r2SCAN+SOC run on tetragonal Nb₂Ru₃Al [#123], (101) face, 11.7 Å slab finished: DOS within ~0.2 eV of EF = 0.527 states/eV per atom
HSE06 hybrid DFT run on tetragonal GdZnSn₂ [#129] finished: DOS within ~0.2 eV of EF = 0.330 states/eV per atom, DOS spin polarization near EF = -9.16 %, highest spin magnetic moment among all atomic sites = 7.140 μB
DFT (PBEsol) run on Ta5Mo4 [I4/mmm], (100) surface, 14.5 Å film finished: DOS within ~0.2 eV of EF = 0.834 states/eV per atom
TM run on tetragonal TiPtAu [#129], (001) face, 8.5 Å slab finished: DOS within ~0.2 eV of EF = 0.955 states/eV per atom
HSE06 hybrid DFT run on Mg4Pd5Cu [P4/mmm], (110) surface, 8.9 Å film (remark: doubtful) finished: DOS within ~0.2 eV of EF = 0.341 states/eV per atom
DFT (PBEsol) run on NbPt2 [I4/mmm], (110) surface, 9.6 Å film finished: DOS within ~0.2 eV of EF = 0.613 states/eV per atom
r2SCAN+rVV10 run on rhombohedral SrNiAl₂ [#160], (112̄0) face, 10.5 Å slab (remark: doubtful) finished: DOS within ~0.2 eV of EF = 0.556 states/eV per atom
r2SCAN meta-GGA run on rhombohedral V₂CGe [#160], (112̄0) face, 5.9 Å slab finished: DOS within ~0.2 eV of EF = 0.739 states/eV per atom
r2SCAN+SOC run on HgSb2 [I41/amd] (remark: doubtful) finished: DOS within ~0.2 eV of EF = 0.356 states/eV per atom
DFT-LDA run on Hf3Au2CuAl3 [P-62m], (10-10) surface, 11.6 Å film finished: DOS within ~0.2 eV of EF = 0.660 states/eV per atom
DFT (PBEsol) run on ZrNiGe [Pnma], (100) surface, 13.0 Å film finished: DOS within ~0.2 eV of EF = 0.522 states/eV per atom
rVV10 run on IrPt2S6 [C2/m] finished: DOS within ~0.2 eV of EF = 0.478 states/eV per atom